At the PBEsol level, wurtzite GaN with Ca on 8.33% of the cation sites and Hf on 8.33% of the cation sites (stress-free, one quasi-random Ga40Ca4Hf4N48 cell) (remark: not checked against measurements) shows a static dielectric constant perpendicular to c at fixed strain of 10.93 and a c-axis static dielectric constant, strain-clamped of 13.05.
At the LDA level, wurtzite-structure AlN containing 16.7 at.% magnesium and 16.7 at.% titanium relative to total cations (zero external stress, random alloy modelled by one Al32Mg8Ti8N48 SQS) shows a static dielectric constant perpendicular to c at fixed strain of 9.75 and a c-axis static dielectric constant, strain-clamped of 12.36.
At the PBEsol level, wurtzite AlN with Mg on 8.33% of the cation sites and Ti on 8.33% of the cation sites ((0001) film at +1% biaxial strain, one quasi-random Al40Mg4Ti4N48 cell) (remark: not checked against measurements) shows a static dielectric constant perpendicular to c at fixed strain of 9.31 and a c-axis static dielectric constant, strain-clamped of 12.21.
At the LDA level, wurtzite Al0.75Sc0.25N alloyed with B at 8.33% of the cation sites ((0001) film, in-plane biaxial strain +3%, a single quasi-random Al32Sc12B4N48 configuration) (remark: not checked against measurements) shows a static dielectric constant perpendicular to c at fixed strain of 10.52 and a c-axis static dielectric constant, strain-clamped of 15.50.
According to r2SCAN, wurtzite-structure AlN containing 12.5 at.% zinc and 12.5 at.% tin relative to total cations (zero external stress, random alloy modelled by one Al36Zn6Sn6N48 SQS) has a static dielectric constant perpendicular to c at fixed strain of 8.93 and a c-axis static dielectric constant, strain-clamped of 10.61.
According to HSE06, wurtzite Ga0.75Sc0.25N with O on 12.5% of the anion sites and compensating vacancies on 4.17% of the cation sites (stress-free, one quasi-random Ga34Sc12N42O6 cell) (remark: not checked against measurements) has a static dielectric constant perpendicular to c at fixed strain of 9.58 and a c-axis static dielectric constant, strain-clamped of 11.79.
According to LDA, wurtzite GaN alloyed with Er at 50% of the cation sites (zero external stress, random alloy modelled by one Ga24Er24N48 SQS) (remark: not checked against measurements) has a static dielectric constant perpendicular to c at fixed strain of 12.75 and a c-axis static dielectric constant, strain-clamped of 15.97.
At the r2SCAN level, wurtzite AlN alloyed with Sc at 50% of the cation sites ((0001) film, in-plane biaxial strain 0%, a single quasi-random Al24Sc24N48 configuration) (remark: not checked against measurements) shows a static dielectric constant perpendicular to c at fixed strain of 10.25 and a c-axis static dielectric constant, strain-clamped of 17.02.
According to r2SCAN, wurtzite AlN with Ge on 12.5% of the cation sites and compensating vacancies on 4.17% of the cation sites (stress-free, one quasi-random Al40Ge6N48 cell) has a static dielectric constant perpendicular to c at fixed strain of 8.15 and a c-axis static dielectric constant, strain-clamped of 9.68.
At the r2SCAN level, wurtzite GaN with La on 33.3% of the cation sites (stress-free, one quasi-random Ga32La16N48 cell) (remark: not checked against measurements) shows a static dielectric constant perpendicular to c at fixed strain of 17.29 and a c-axis static dielectric constant, strain-clamped of 20.06.
According to HSE06, wurtzite-structure AlN containing 16.7 at.% zinc and 16.7 at.% titanium relative to total cations (zero external stress, random alloy modelled by one Al32Zn8Ti8N48 SQS) has a static dielectric constant perpendicular to c at fixed strain of 9.73 and a c-axis static dielectric constant, strain-clamped of 12.12.
At the HSE06 level, wurtzite AlN alloyed with Y at 50% of the cation sites (zero external stress, random alloy modelled by one Al24Y24N48 SQS) shows a static dielectric constant perpendicular to c at fixed strain of 11.43 and a c-axis static dielectric constant, strain-clamped of 16.43.